Q: What does r2SCAN+rVV10 with HSE06 band edges give for zinc-blende ZnTe(110)/SiC(110) [F-43m]?
A: The VBO (ZnTe relative to SiC) is 0.976 eV and the CBO (ZnTe relative to SiC) is 0.787 eV.

Q: What does r²SCAN give for the a-Al2O3/Al3Ca interface (remark: a learned potential made the glass)?
A: The work function of the separated electrode is 2.69 eV and the work of adhesion W_ad for rigid separation is 1.60 J m-2.

Q: What does r2SCAN+rVV10 with HSE06 band edges give for rock-salt NiO(100)/TiO2(100) [P42/mnm]?
A: The VBO (NiO relative to TiO2) is 0.754 eV and the CBO (NiO relative to TiO2) is 2.01 eV.

Q: What does r2SCAN+rVV10 with HSE06 band edges give for hexagonal MoS2(0001)/rhombohedral Y6WO12(11-20)?
A: The VBO (MoS2 relative to Y6WO12) is -0.0319 eV and the CBO (MoS2 relative to Y6WO12) is -3.00 eV.

Task: estimate the r2SCAN+rVV10 with HSE06 band edges result for I4/mmm OsAl2(001) on Fm-3m SrSe(100).
Answer: VBO (OsAl2 relative to SrSe) 2.30 eV and CBO (OsAl2 relative to SrSe) 0.393 eV

Task: estimate the r2SCAN+rVV10 result for fcc Pt(111)/monoclinic MoO2(10-1).
Answer: interfacial work of separation 2.02 J m-2, shortest film–substrate distance 2.01 Å and ΔΦ (Pt relative to MoO2) 1.03 eV

Q: What does r²SCAN give for Sr3Au on amorphous HfO2 (remark: a learned potential made the glass)?
A: The work function of the separated electrode is 2.57 eV.

Task: estimate the r2SCAN+rVV10 with HSE06 band edges result for R-3m SnSb2Te4(0001) on P3121 Te(10-10).
Answer: VBO (SnSb2Te4 relative to Te) -0.0511 eV and CBO (SnSb2Te4 relative to Te) -0.245 eV

Q: What does r2SCAN+rVV10 give for orthorhombic FeAl3Si2(001)/orthorhombic SrSnO3(101), fit 2?
A: The shortest film–substrate distance is 1.74 Å and the interfacial dipole shift is 1.42 eV.

Task: estimate the r²SCAN result for monoclinic Ti4Ta9V5Ge6C12 (space group Cm).
Answer: mean atomic volume 12.3 Å³ per atom

Task: estimate the r2SCAN+rVV10 result for cubic TiN(100)/cubic TiC(100).
Answer: interfacial work of separation 4.15 J m-2, shortest film–substrate distance 2.09 Å and ΔΦ (TiN relative to TiC) -1.60 eV

Q: What does r2SCAN+rVV10 give for Cmcm SrSn(010) on P42/mnm MgF2(100)?
A: The shortest film–substrate distance is 2.39 Å and the interfacial dipole shift is -0.919 eV.